Relaxed structures from a DFT study of these cases:
- an O vacancy with added F near the interface of Al-doped HfO2/SiO2 on Si(001)
- an O vacancy near the interface of Al-doped HfO2/SiO2 on Si(001)

They can include metastable forms and reference structures, such as a clean host or a free molecule. Learned potentials proposed many of the starting structures, and made any amorphous part.

A periodic cell (Al4FH4Hf30O129Si122, charge +1), relaxed in r2SCAN:
290
Lattice="10.8885 0 0 0 10.8885 0 1.0586 -0.7859 38.2747" pbc="T T T"
O 2.982 2.793 0.117
Si 9.403 9.192 0.293
Si 1.957 1.555 0.396
Si 9.957 4.253 0.455
Si 1.223 6.502 0.522
Si 7.259 6.923 0.545
Si 6.465 0.77 0.569
Si 4.101 3.848 0.647
Si 4.819 9.939 0.632
Si 0.228 2.614 1.661
Si 0.107 8.133 1.738
Si 8.324 10.777 1.694
Si 2.996 -0.037 1.774
Si 5.643 2.59 1.843
Si 2.876 5.429 1.828
Si 8.416 5.368 1.833
Si 5.691 8.125 1.814
Si 9.722 1.277 3.024
Si 1.557 9.475 3.049
Si 1.54 3.983 3.138
Si 7.024 3.996 3.128
Si 4.277 6.784 3.132
Si 4.263 1.303 3.244
Si 9.718 6.768 3.199
Si 7.059 9.434 3.202
Si 0.201 -0.055 4.425
Si 5.661 -0.078 4.528
Si 8.398 2.641 4.457
Si 2.898 2.675 4.546
Si 0.204 5.372 4.497
Si 5.647 5.386 4.463
Si 2.905 8.137 4.47
Si 8.375 8.093 4.576
Si 7.027 1.309 5.843
Si 4.292 4.045 5.846
Si 1.571 6.749 5.834
Si 9.759 9.485 5.844
Si 1.531 1.292 5.857
Si 9.722 4.017 5.852
Si 6.984 6.728 5.882
Si 4.267 9.467 5.868
Si 2.908 -0.053 7.223
Si 8.386 -0.05 7.189
Si 5.652 2.674 7.192
Si 11.078 2.664 7.22
Si 2.941 5.407 7.194
Si 8.36 5.371 7.228
Si 0.208 8.106 7.195
Si 5.623 8.102 7.228
Si 1.58 4.044 8.543
Si 7.012 9.493 8.545
Si 4.289 1.323 8.566
Si 9.716 1.298 8.573
Si 6.991 4.018 8.583
Si 4.27 6.745 8.591
Si 9.729 6.762 8.573
Si 1.542 9.46 8.571
Si 11.061 -0.073 9.927
Si 5.669 -0.033 9.921
Si 8.346 2.643 9.924
Si 2.924 2.69 9.921
Si 5.637 5.386 9.94
Si 11.125 5.405 9.911
Si 2.9 8.112 9.926
Si 8.354 8.142 9.92
Si 1.55 1.299 11.239
Si 9.748 4.011 11.203
Si 4.282 9.482 11.23
Si 7.013 1.308 11.345
Si 4.283 4.032 11.314
Si 1.566 6.769 11.326
Si 6.984 6.79 11.269
Si 9.685 9.495 11.33
Si 8.424 5.414 12.507
Si 2.953 -0.027 12.57
Si 11.05 2.626 12.584
Si 5.58 8.138 12.637
Si 5.652 2.685 12.689
Si 2.954 5.416 12.683
Si 11.063 8.139 12.666
Si 8.334 -0.056 12.763
Si 1.54 3.998 13.889
Si 7.05 4.147 13.907
Si 1.587 9.523 13.938
Si 4.28 1.294 14.018
Si 9.694 6.749 13.98
Si 9.716 1.337 14.1
Si 4.291 6.767 14.113
Si 6.9 9.465 14.082
Si 2.719 2.514 15.248
Si 10.881 5.129 15.202
Si 6.225 5.918 15.21
Si 7.88 7.647 15.167
Si 0.572 0.255 15.286
Si 8.573 3.052 15.28
Si 3.028 8.339 15.353
Si 5.255 10.553 15.429
O 1.621 1.405 15.788
O 9.749 4.088 15.764
O 4.143 9.424 15.864
H 3.324 3.168 16.435
O 0.803 5.627 16.53
H 8.215 7.97 16.575
O 7.783 2.675 16.672
O 2.244 7.815 16.705
O 11.097 10.408 16.72
O 6.146 5.428 16.786
O 5.683 0.307 16.866
Si 1.165 6.881 17.457
O 9.716 1.445 17.847
O 10.68 7.646 17.83
Si 10.471 0.059 18.081
Si 8.288 2.152 18.107
O 4.021 5.155 18.217
Si 5.578 5.595 18.266
Si 5.997 0.129 18.441
O 7.228 1.14 18.741
O 6.498 9.516 18.736
O 9.483 9.824 18.684
O 5.677 7.096 18.838
O 1.764 6.335 18.866
O 8.251 7.574 19.012
Si 9.712 8.239 18.963
O 8.535 3.288 19.236
O 0.666 0.347 19.307
O 6.327 4.635 19.32
Si 2.905 5.32 19.352
O 4.801 0.503 19.459
Si 6.77 8.112 19.452
O 2.241 3.828 19.65
Si 7.547 4.11 20.209
O 10.416 8.122 20.421
Si 11.066 0.549 20.807
O 8.476 5.322 20.806
O 3.564 5.808 20.751
O 9.513 0.97 20.95
Si 2.32 3.173 21.096
O 6.696 8.177 21.067
F 0.903 2.076 21.199
O 6.827 0.165 21.332
Hf 4.852 0.684 21.43
O 6.897 3.248 21.439
O 3.458 2.17 21.453
Si 8.28 0.453 21.871
O 0.641 10.369 21.881
O 1.942 4.225 22.236
O 1.883 7.872 22.181
O 3.828 10.142 22.201
Si 9.044 5.708 22.256
Hf 10.844 8.481 22.264
Al 7.556 8.513 22.497
O 8.825 9.869 22.518
O 10.617 5.539 22.552
Hf 2.991 6.339 22.553
O 8.903 7.326 22.646
O 8.11 1.356 23.22
O 8.137 4.815 23.285
O 5.265 1.556 23.388
Hf 6.778 2.975 23.411
O 4.191 7.569 23.505
Al 0.782 4.499 23.6
Hf 2.883 9.355 23.687
O 6.92 8.93 24.089
O 0.778 8.777 24.244
O 5.113 3.859 24.32
O 1.906 5.767 24.261
O 10.353 3.763 24.575
Hf 8.531 -0.274 24.69
O 2.701 0.361 24.653
O 10.296 0.614 24.651
O 1.999 3.197 24.667
Hf 3.833 2.159 24.808
Hf 8.725 5.068 25.267
O 6.92 6.149 25.302
Hf 5.559 7.867 25.271
O 7.5 3.383 25.378
O 3.943 9.203 25.445
Hf 11.198 2.106 25.48
O 10.209 6.284 25.7
O 7.565 0.816 25.884
O 4.292 6.222 25.94
Hf 11.004 8.128 26.044
O 9.287 9.296 26.026
Hf 2.473 5.162 26.096
Hf 5.702 4.695 26.16
O 4.458 1.238 26.487
O 3.855 3.71 26.618
Hf 2.985 -0.26 26.749
O 1.625 1.433 26.841
O 1.508 6.735 27.032
O 6.305 8.462 27.038
O 0.945 4.21 27.111
O 1.434 9.281 27.136
Hf 8.063 2.209 27.211
O 10.076 2.185 27.2
O 8.684 4.611 27.339
O 6.248 3.206 27.594
O 9.939 7.607 27.832
O 6.111 5.81 27.913
Hf 10.429 5.609 28.015
Hf 8.689 9.231 28.043
O 3.838 9.057 28.224
O 7.937 0.322 28.345
Hf 4.44 2.341 28.363
Hf 1.007 2.553 28.525
O 3.068 0.739 28.637
Hf 2.045 7.935 28.682
Hf 5.616 7.643 28.757
O 3.616 6.572 29.026
O 2.782 3.372 29.106
O 10.206 9.926 29.067
Hf 7.098 4.668 29.215
O 7.964 2.781 29.425
O 7.628 8.214 29.365
O 5.42 0.888 29.502
O 10.857 4.057 29.471
O 11.635 6.567 29.607
O 5.223 3.833 29.846
O 8.914 5.715 29.781
Hf 3.852 -0.597 29.952
Hf 7.41 1.029 30.103
O 1.877 9.429 30.141
O 11.717 1.48 30.298
Hf 3.616 4.992 30.253
O 6.447 6.274 30.449
O 5.047 8.652 30.493
Hf 10.94 -0.457 30.77
Al 8.079 7.056 30.77
O 8.924 0.161 31.139
Hf 10.932 5.325 31.066
O 1.975 4.83 31.448
O 3.819 -0.082 31.828
O 6.563 0.295 31.849
O 4.041 6.142 31.82
Al 1.208 2.174 31.921
O 9.462 6.593 32.05
O 7.478 8.236 32.015
O 10.097 9.139 32.234
Hf 5.425 7.624 32.299
O 10.873 3.455 32.353
O 0.922 7.034 32.523
O 11.451 0.636 32.636
O 2.752 2.464 32.632
Si 5.149 0.011 32.703
Hf 7.971 10.009 32.778
Si 10.376 7.678 32.914
O 7.265 3.45 33.131
O 6.277 6.055 33.215
Hf 2.558 6.016 33.27
O 5.672 9.476 33.275
O 3.517 8.004 33.361
O 5.119 1.405 33.49
O 4.667 3.942 33.514
O 9.147 1.416 33.59
Si 3.932 2.495 33.719
Si 6.178 4.558 33.75
Si 10.67 0.927 34.041
Si 10.945 3.713 34.031
Si 8.28 2.724 34.201
O 1.061 4.911 34.208
O 10.101 7.96 34.502
O 11.404 2.245 34.636
O 9.409 3.853 34.551
O 7.611 -0.465 34.69
O 3.48 -0.43 34.66
Si 3.199 8.868 34.717
O 10.638 -0.365 34.98
O 3.481 5.868 35.008
O 1.614 8.633 34.962
O 3.497 2.123 35.246
O 6.594 4.578 35.293
O 7.479 2.057 35.419
Si 11.007 8.993 35.441
Si 7.07 0.533 35.856
Si 3.868 0.646 35.855
O 4.033 8.231 35.939
O 5.46 0.474 36.145
Si 3.908 6.654 36.34
Si 6.37 4.954 36.828
O 5.317 6.169 36.947
O 10.865 8.89 37.029
O 2.889 0.248 37.095
O 7.846 0.243 37.24
H 10.356 2.92 37.513
O 7.761 5.417 37.467
O 2.798 6.526 37.486
H 5.615 8.848 37.485
O 5.83 3.635 37.557
O 1.242 4.58 38.234
O 9.373 7.241 38.245

A periodic cell (Al4FH4Hf30O129Si122, net moment 1 μB), relaxed in r2SCAN:
290
Lattice="10.8885 0 0 0 10.8885 0 1.0586 -0.7859 38.2747" pbc="T T T"
O 2.985 2.794 0.118
Si 9.403 9.191 0.307
Si 1.958 1.558 0.409
Si 9.957 4.255 0.471
Si 1.222 6.502 0.536
Si 6.464 0.769 0.583
Si 7.259 6.924 0.558
Si 4.818 9.941 0.649
Si 4.101 3.848 0.66
Si 0.229 2.616 1.673
Si 0.107 8.133 1.749
Si 8.324 10.777 1.705
Si 2.995 -0.033 1.787
Si 2.876 5.429 1.839
Si 8.416 5.37 1.845
Si 5.693 8.126 1.826
Si 5.644 2.59 1.854
Si 9.723 1.277 3.035
Si 7.023 3.996 3.14
Si 4.277 6.784 3.144
Si 1.556 9.477 3.06
Si 1.54 3.985 3.151
Si 9.717 6.77 3.212
Si 7.06 9.435 3.215
Si 4.263 1.306 3.258
Si 0.201 -0.055 4.433
Si 5.662 -0.076 4.533
Si 8.398 2.641 4.465
Si 0.204 5.374 4.504
Si 5.647 5.387 4.47
Si 2.904 8.138 4.477
Si 2.897 2.677 4.553
Si 8.375 8.093 4.584
Si 1.57 6.75 5.842
Si 1.531 1.294 5.864
Si 7.026 1.31 5.85
Si 4.292 4.047 5.854
Si 9.723 4.018 5.859
Si 6.984 6.728 5.89
Si 4.268 9.469 5.874
Si 9.759 9.486 5.852
Si 2.907 -0.052 7.224
Si 8.384 -0.048 7.191
Si 5.652 2.675 7.193
Si 11.078 2.665 7.221
Si 2.94 5.409 7.196
Si 8.36 5.372 7.229
Si 0.207 8.106 7.197
Si 5.623 8.103 7.229
Si 1.58 4.046 8.544
Si 7.011 9.493 8.546
Si 4.289 1.323 8.567
Si 9.716 1.299 8.574
Si 6.991 4.019 8.584
Si 4.27 6.745 8.593
Si 9.728 6.762 8.575
Si 1.541 9.461 8.572
Si 11.061 -0.072 9.922
Si 5.669 -0.032 9.915
Si 8.346 2.643 9.918
Si 2.923 2.69 9.915
Si 5.637 5.388 9.935
Si 11.126 5.406 9.906
Si 2.9 8.113 9.92
Si 8.352 8.141 9.915
Si 1.549 1.3 11.233
Si 9.748 4.012 11.197
Si 4.28 9.484 11.223
Si 7.013 1.309 11.338
Si 4.283 4.033 11.308
Si 1.565 6.77 11.321
Si 6.981 6.791 11.266
Si 9.684 9.497 11.323
Si 8.422 5.415 12.493
Si 2.952 -0.025 12.557
Si 11.049 2.626 12.572
Si 5.577 8.14 12.625
Si 5.652 2.685 12.679
Si 2.954 5.417 12.672
Si 11.062 8.139 12.654
Si 8.332 -0.055 12.752
Si 1.539 3.998 13.878
Si 7.05 4.148 13.896
Si 1.586 9.525 13.927
Si 4.279 1.294 14.007
Si 9.694 6.747 13.967
Si 9.716 1.337 14.088
Si 4.292 6.767 14.102
Si 6.897 9.466 14.071
Si 2.717 2.514 15.232
Si 10.879 5.129 15.187
Si 6.227 5.92 15.195
Si 7.879 7.647 15.151
Si 0.572 0.257 15.272
Si 8.574 3.052 15.265
Si 3.028 8.34 15.336
Si 5.252 10.553 15.416
O 1.62 1.406 15.783
O 9.75 4.087 15.757
O 4.14 9.425 15.856
H 3.321 3.169 16.421
O 0.794 5.63 16.522
H 8.218 7.972 16.558
O 7.784 2.675 16.662
O 2.243 7.816 16.693
O 11.094 10.413 16.712
O 6.144 5.434 16.777
O 5.68 0.303 16.859
Si 1.164 6.884 17.443
O 9.717 1.451 17.849
O 10.683 7.654 17.826
Si 10.471 0.064 18.073
Si 8.286 2.156 18.096
O 4.021 5.16 18.214
Si 5.578 5.599 18.256
Si 5.996 0.13 18.432
O 7.225 1.145 18.733
O 6.502 9.52 18.736
O 9.485 9.83 18.681
O 5.679 7.099 18.836
O 1.763 6.34 18.855
O 8.254 7.577 19.012
Si 9.715 8.245 18.959
O 8.531 3.292 19.229
O 0.666 0.35 19.302
O 6.324 4.64 19.315
Si 2.902 5.326 19.345
Si 6.772 8.114 19.448
O 4.803 0.501 19.456
O 2.235 3.835 19.645
Si 7.543 4.112 20.204
O 10.419 8.128 20.418
O 3.559 5.813 20.746
Si 11.065 0.552 20.801
O 8.472 5.323 20.802
O 9.512 0.974 20.949
Si 2.32 3.177 21.089
O 6.698 8.179 21.065
F 0.903 2.079 21.194
O 6.827 0.169 21.329
Hf 4.853 0.687 21.426
O 3.46 2.173 21.436
O 6.896 3.25 21.435
Si 8.278 0.458 21.87
O 0.639 10.373 21.877
O 1.946 4.223 22.235
O 1.886 7.875 22.178
O 3.832 10.142 22.198
Si 9.044 5.71 22.251
Hf 10.849 8.484 22.262
O 10.618 5.537 22.538
Al 7.558 8.515 22.496
O 8.824 9.874 22.517
Hf 2.995 6.342 22.552
O 8.906 7.329 22.64
O 8.108 1.361 23.218
O 8.136 4.821 23.282
O 5.262 1.561 23.386
Hf 6.771 2.984 23.41
O 4.198 7.566 23.504
Al 0.781 4.504 23.594
Hf 2.886 9.36 23.689
O 6.92 8.925 24.088
O 0.782 8.781 24.244
O 5.109 3.867 24.316
O 1.903 5.776 24.253
O 2.708 0.361 24.642
O 10.3 0.627 24.648
O 10.35 3.767 24.565
Hf 8.541 -0.268 24.687
O 1.998 3.212 24.673
Hf 3.839 2.159 24.817
Hf 8.723 5.069 25.267
O 6.917 6.15 25.302
Hf 5.562 7.862 25.271
O 7.498 3.382 25.378
O 3.946 9.201 25.445
Hf 11.195 2.12 25.487
O 10.213 6.284 25.667
O 7.569 0.814 25.882
O 4.287 6.216 25.942
Hf 11.003 8.12 26.041
O 9.294 9.299 26.023
Hf 2.469 5.146 26.085
Hf 5.701 4.689 26.163
O 4.465 1.229 26.5
O 3.852 3.703 26.618
Hf 2.99 -0.259 26.744
O 1.633 1.427 26.827
O 1.494 6.71 27.041
O 6.312 8.458 27.042
O 0.944 4.186 27.101
O 1.437 9.264 27.135
Hf 8.066 2.208 27.209
O 10.078 2.172 27.208
O 8.696 4.607 27.336
O 6.252 3.204 27.598
O 9.917 7.586 27.814
O 6.117 5.806 27.917
Hf 10.444 5.596 28.016
Hf 8.682 9.217 28.037
O 3.842 9.059 28.226
O 7.939 0.312 28.342
Hf 4.439 2.345 28.364
Hf 1.035 2.536 28.526
O 3.048 0.749 28.648
Hf 2.047 7.933 28.681
Hf 5.617 7.639 28.762
O 3.621 6.571 29.03
O 2.785 3.385 29.126
O 10.2 9.898 29.072
Hf 7.101 4.662 29.221
O 7.967 2.773 29.424
O 7.627 8.208 29.372
O 5.417 0.876 29.497
O 10.874 4.055 29.468
O 11.625 6.577 29.609
O 8.914 5.704 29.791
Hf 3.85 -0.595 29.948
O 5.235 3.827 29.86
Hf 7.408 1.021 30.096
O 1.875 9.426 30.141
O 11.712 1.47 30.301
Hf 3.629 4.991 30.258
O 6.446 6.271 30.456
O 5.047 8.65 30.498
Hf 10.937 -0.466 30.769
Al 8.08 7.05 30.776
O 8.922 0.158 31.137
Hf 10.936 5.322 31.064
O 1.979 4.841 31.451
O 3.818 -0.085 31.828
O 6.563 0.296 31.849
O 4.043 6.145 31.831
Al 1.206 2.164 31.923
O 7.479 8.234 32.02
O 9.464 6.591 32.055
O 10.092 9.14 32.241
Hf 5.425 7.624 32.304
O 10.877 3.449 32.353
O 0.923 7.043 32.529
O 11.451 0.629 32.64
O 2.751 2.463 32.634
Si 5.149 0.011 32.702
Hf 7.969 10.009 32.781
Si 10.374 7.677 32.92
O 7.264 3.449 33.138
O 6.277 6.055 33.224
Hf 2.555 6.022 33.272
O 5.674 9.478 33.277
O 3.517 8.009 33.367
O 5.117 1.405 33.488
O 4.667 3.94 33.52
O 9.147 1.413 33.592
Si 3.93 2.494 33.722
Si 6.178 4.557 33.76
Si 10.669 0.922 34.043
Si 10.946 3.709 34.029
Si 8.28 2.721 34.205
O 1.059 4.911 34.206
O 10.1 7.958 34.508
O 11.404 2.242 34.636
O 9.411 3.85 34.55
O 7.613 -0.466 34.694
O 3.477 -0.429 34.667
Si 3.196 8.869 34.725
O 10.638 -0.367 34.986
O 3.476 5.871 35.011
O 1.611 8.631 34.969
O 3.496 2.122 35.248
O 6.594 4.574 35.302
O 7.482 2.053 35.424
Si 11.004 8.991 35.45
Si 7.071 0.529 35.864
Si 3.867 0.647 35.865
O 4.03 8.23 35.945
O 5.46 0.474 36.143
Si 3.905 6.652 36.347
Si 6.371 4.954 36.839
O 5.317 6.168 36.945
O 10.862 8.889 37.037
O 2.89 0.249 37.103
O 7.843 0.239 37.248
H 10.358 2.92 37.528
O 7.76 5.422 37.474
O 2.797 6.522 37.493
H 5.612 8.848 37.502
O 5.83 3.637 37.567
O 1.242 4.581 38.241
O 9.373 7.24 38.251

A periodic cell (Al4FH4Hf30O129Si122, net moment 1 μB), relaxed in r2SCAN:
290
Lattice="10.8885 0 0 0 10.8885 0 1.0586 -0.7859 38.2747" pbc="T T T"
O 3.01 2.798 0.135
Si 9.423 9.196 0.286
Si 1.984 1.56 0.405
Si 9.988 4.252 0.466
Si 1.253 6.509 0.528
Si 7.275 6.92 0.542
Si 6.481 0.768 0.559
Si 4.837 9.935 0.639
Si 4.132 3.851 0.658
Si 0.262 2.618 1.678
Si 0.135 8.143 1.738
Si 8.348 10.785 1.689
Si 3.025 -0.03 1.787
Si 5.675 2.589 1.849
Si 2.909 5.436 1.835
Si 8.441 5.37 1.835
Si 5.721 8.128 1.822
Si 9.753 1.278 3.031
Si 1.578 3.991 3.148
Si 7.058 3.995 3.136
Si 4.312 6.787 3.144
Si 1.588 9.479 3.058
Si 9.749 6.774 3.199
Si 7.093 9.441 3.204
Si 4.299 1.307 3.255
Si 0.238 -0.049 4.438
Si 5.702 -0.071 4.537
Si 8.438 2.648 4.468
Si 0.243 5.383 4.504
Si 5.689 5.391 4.474
Si 2.943 8.145 4.48
Si 2.94 2.685 4.557
Si 8.415 8.102 4.58
Si 1.614 6.756 5.845
Si 1.575 1.302 5.868
Si 7.07 1.315 5.855
Si 9.767 4.025 5.861
Si 4.337 4.051 5.86
Si 7.03 6.736 5.892
Si 4.311 9.474 5.879
Si 9.799 9.489 5.859
Si 2.958 -0.042 7.235
Si 8.431 -0.039 7.206
Si 0.239 2.678 7.234
Si 5.702 2.683 7.207
Si 2.99 5.42 7.207
Si 8.412 5.384 7.239
Si 0.256 8.115 7.21
Si 5.673 8.114 7.24
Si 4.343 1.331 8.584
Si 9.769 1.308 8.586
Si 7.048 4.027 8.594
Si 1.634 4.059 8.56
Si 4.324 6.756 8.605
Si 9.784 6.769 8.593
Si 1.594 9.472 8.583
Si 7.061 9.503 8.566
Si 11.119 -0.059 9.943
Si 5.724 -0.019 9.949
Si 2.981 2.703 9.935
Si 8.409 2.659 9.939
Si 0.297 5.418 9.938
Si 2.957 8.128 9.938
Si 8.416 8.158 9.937
Si 5.7 5.4 9.951
Si 9.819 4.012 11.231
Si 1.606 1.316 11.256
Si 4.348 4.043 11.323
Si 1.628 6.795 11.349
Si 7.054 6.799 11.281
Si 4.326 9.499 11.255
Si 7.087 1.323 11.364
Si 9.75 9.511 11.352
Si 8.507 5.432 12.524
Si 2.995 -0.003 12.601
Si 11.116 2.623 12.629
Si 5.647 8.152 12.637
Si 5.724 2.703 12.7
Si 3.022 5.429 12.688
Si 11.133 8.171 12.702
Si 8.42 -0.029 12.793
Si 1.617 4.012 13.903
Si 7.139 4.154 13.912
Si 4.351 1.313 14.024
Si 9.783 6.759 14.009
Si 1.624 9.576 14.002
Si 4.367 6.775 14.107
Si 6.973 9.482 14.07
Si 9.805 1.333 14.181
Si 10.98 5.139 15.244
Si 6.321 5.942 15.186
Si 7.96 7.677 15.159
Si 2.818 2.553 15.268
Si 8.654 3.067 15.313
Si 3.099 8.354 15.322
Si 5.331 10.56 15.419
Si 0.654 0.284 15.465
O 1.721 1.463 15.833
O 9.834 4.105 15.788
O 4.224 9.423 15.829
H 3.449 3.231 16.427
O 0.937 5.611 16.557
O 2.286 7.852 16.646
H 8.267 8.002 16.572
O 7.852 2.686 16.681
O 6.304 5.46 16.757
O 5.751 0.295 16.852
O 11.262 10.534 16.959
Si 1.254 6.912 17.453
O 10.723 7.619 17.76
O 9.579 1.299 17.97
O 4.125 5.363 18.105
Si 8.242 2.169 18.16
Si 5.685 5.741 18.205
Si 10.563 0.095 18.341
Si 5.971 0.167 18.456
O 5.77 7.278 18.673
O 7.012 1.364 18.779
O 6.723 9.662 18.767
O 1.913 6.512 18.87
O 8.317 7.592 18.984
Si 9.841 8.109 19.018
O 9.759 9.726 18.953
O 8.537 3.341 19.233
O 6.394 4.822 19.314
Si 3.069 5.479 19.313
O 4.667 0.349 19.378
Si 6.866 8.202 19.414
O 2.433 4.01 19.52
O 0.633 0.568 19.601
Si 7.559 4.183 20.2
O 10.515 7.632 20.4
O 3.779 5.941 20.701
O 8.543 5.335 20.814
Si 2.122 3.225 20.899
O 9.345 0.922 20.994
O 6.698 8.193 21.022
Si 10.909 0.457 21.103
O 6.607 0.359 21.286
Hf 4.609 0.708 21.34
O 3.314 2.213 21.292
O 6.843 3.363 21.414
O 11.184 9.931 21.794
Si 8.06 0.503 21.872
O 2.021 4.36 22.138
F 0.663 1.484 22.155
O 2.038 7.677 22.209
Hf 10.962 8.036 22.239
O 3.68 10.128 22.201
Si 9.034 5.712 22.283
Hf 3.201 6.177 22.55
Al 7.483 8.484 22.51
O 8.507 9.943 22.546
O 10.627 5.646 22.631
O 8.85 7.322 22.663
O 7.96 1.405 23.243
O 5.11 1.614 23.318
O 8.126 4.806 23.284
Hf 6.667 3.007 23.357
Al 0.858 4.447 23.551
O 4.293 7.515 23.564
Hf 2.898 9.216 23.703
O 6.863 8.847 24.127
O 0.843 8.619 24.246
O 5.025 3.917 24.296
O 1.979 5.686 24.285
O 1.927 3.08 24.511
O 10.354 3.76 24.53
Hf 8.451 -0.306 24.639
O 10.223 0.54 24.611
O 2.666 0.276 24.667
Hf 3.745 2.127 24.759
Hf 8.719 5.014 25.261
O 6.905 6.112 25.326
Hf 5.562 7.833 25.319
Hf 11.151 2.046 25.374
O 7.419 3.37 25.354
O 3.946 9.16 25.488
O 10.169 6.265 25.728
O 7.499 0.781 25.872
O 4.282 6.227 26.02
Hf 10.953 8.135 26.036
O 9.228 9.263 25.986
Hf 2.469 5.217 26.14
Hf 5.676 4.658 26.153
O 4.408 1.227 26.466
O 3.801 3.694 26.6
Hf 2.95 -0.281 26.708
O 1.585 1.448 26.78
O 1.457 6.755 27.044
O 10.032 2.174 27.122
O 0.922 4.226 27.105
O 6.369 8.47 27.103
O 1.387 9.28 27.14
Hf 8.015 2.169 27.171
O 8.648 4.579 27.333
O 6.208 3.179 27.592
O 9.858 7.592 27.831
O 6.086 5.787 27.924
Hf 10.379 5.608 27.989
Hf 8.575 9.182 27.992
O 3.812 9.02 28.234
O 7.882 0.298 28.328
Hf 4.379 2.318 28.322
Hf 0.949 2.552 28.453
O 3.013 0.718 28.608
Hf 2.008 7.932 28.681
Hf 5.593 7.616 28.777
O 3.566 6.542 29.027
O 10.114 9.906 29.037
O 2.733 3.351 29.09
Hf 7.059 4.634 29.215
O 7.929 2.754 29.419
O 10.807 4.043 29.447
O 7.592 8.196 29.405
O 5.364 0.867 29.486
O 11.582 6.563 29.602
O 5.182 3.809 29.843
O 8.867 5.686 29.791
Hf 3.811 -0.606 29.925
Hf 7.359 1.005 30.076
O 1.826 9.428 30.124
Hf 3.572 4.958 30.239
O 11.662 1.472 30.251
O 6.403 6.255 30.463
O 5.004 8.631 30.504
Hf 10.878 -0.463 30.708
Al 8.043 7.031 30.776
Hf 10.883 5.304 31.031
O 8.873 0.155 31.132
O 1.927 4.817 31.438
O 3.772 -0.107 31.813
O 6.518 0.259 31.827
O 4.006 6.103 31.823
Al 1.178 2.155 31.872
O 9.434 6.577 32.048
O 7.443 8.206 32.034
O 10.052 9.131 32.217
O 10.843 3.428 32.337
Hf 5.39 7.594 32.289
O 11.786 7.038 32.521
O 11.428 0.622 32.601
O 2.719 2.45 32.615
Si 5.109 -0.022 32.678
Hf 7.941 9.988 32.754
Si 10.346 7.673 32.896
O 7.243 3.423 33.122
O 6.246 6.029 33.221
Hf 2.515 6.001 33.251
O 5.624 9.451 33.274
O 3.484 7.982 33.351
O 5.079 1.367 33.478
O 4.65 3.907 33.523
O 9.127 1.389 33.581
Si 3.9 2.467 33.701
Si 6.158 4.53 33.745
Si 10.659 0.906 34.008
Si 10.924 3.686 34.007
Si 8.264 2.697 34.185
O 1.034 4.888 34.2
O 9.39 3.827 34.54
O 10.083 7.953 34.492
O 11.384 2.222 34.62
O 3.437 -0.451 34.669
O 7.591 -0.492 34.68
Si 3.183 8.843 34.708
O 10.643 -0.379 34.961
O 3.451 5.85 35
O 1.605 8.593 34.982
O 3.472 2.102 35.236
O 6.595 4.552 35.288
O 7.459 2.034 35.407
Si 10.995 8.979 35.424
Si 7.053 0.51 35.837
Si 3.853 0.629 35.844
O 4.041 8.213 35.92
O 5.444 0.454 36.139
Si 3.906 6.637 36.316
Si 6.383 4.949 36.815
O 5.316 6.15 36.928
O 10.851 8.893 37.019
O 2.898 0.251 37.112
O 7.834 0.23 37.228
H 10.394 2.914 37.525
O 7.769 5.435 37.456
O 2.817 6.528 37.489
H 5.616 8.834 37.497
O 5.869 3.634 37.573
O 1.274 4.58 38.253
O 9.399 7.234 38.259
